Calculated properties

ordered Ga0.2Al0.8As0.8Sb0.2 (C2, #5) by r²SCAN -> hole mass (harmonic mean over directions) 0.247 m_e
ordered Sn0.5Ge0.5S0.5Te0.5 (Pm, #6) by r²SCAN -> hole mass (harmonic mean over directions) 0.268 m_e
ordered Cs0.5Rb0.5Ag3TeS (Cm, #8) by PBEsol -> hole mass (harmonic mean over directions) 0.507 m_e, shear modulus (Hill average) 7.29 GPa, Young's modulus (Hill average) 18.29 GPa, highest zone-centre vibration of the computed cell 332.3 cm⁻¹, energy of mixing from CsRbAg6Te4 and CsRbAg6S4 in the C2/m structure 5.854 meV/atom, Poisson's ratio (Hill average) 0.254
MgHg2Te3 (Imm2) by r²SCAN -> hole mass (harmonic mean over directions) 0.159 m_e
HgGa4As4S (R3m, #160) by PBEsol (remark: doubtful: the gap is so narrow that the bands may be inverted) -> hole mass (harmonic mean over directions) 0.052 m_e
Bi2SSeI2 (Pm), sheet, 3 layers by r2SCAN+D3(BJ) -> hole mass (harmonic mean over directions) 1.273 m_e
Sr4SbTe2Cl (I4/mmm, #139) by mBEEF -> hole mass (harmonic mean over directions) 0.554 m_e
Be4Sn4P6BiSb (P1, #1) by optB86b-vdW (remark: doubtful: the gap is so narrow that the bands may be inverted) -> hole mass (harmonic mean over directions) 0.154 m_e
ZrPtSSe3 (Cm, #8) by MS-PBEl (remark: doubtful) -> hole mass (harmonic mean over directions) 0.490 m_e
Ti3SiO8 (P3m1, #156) by HSE06 (remark: doubtful) -> hole mass (harmonic mean over directions) 1.699 m_e
Bi4Se4I3Cl (Pm) by r²SCAN -> hole mass (harmonic mean over directions) 1.097 m_e
Ti2FePtSb2 (I-42d, #122) by r²SCAN (remark: doubtful) -> hole mass (harmonic mean over directions) 0.663 m_e
Be3HgTe2S2 (Cmm2) by WC -> hole mass (harmonic mean over directions) 0.237 m_e, shear modulus (Hill average) 30.97 GPa, Young's modulus (Hill average) 80.30 GPa, highest zone-centre vibration of the computed cell 529.5 cm⁻¹, Poisson's ratio (Hill average) 0.297, longitudinal speed of sound in a polycrystal 4.418 km/s
MgGa2Se3Te (C2) by PBEsol -> hole mass (harmonic mean over directions) 0.327 m_e
ordered Rb0.8K0.2H (R-3m, #166) by HISS (remark: doubtful) -> hole mass (harmonic mean over directions) 1.020 m_e
Rb2SrZn2Se4 (C2/m, #12) by PBEsol -> hole mass (harmonic mean over directions) 0.750 m_e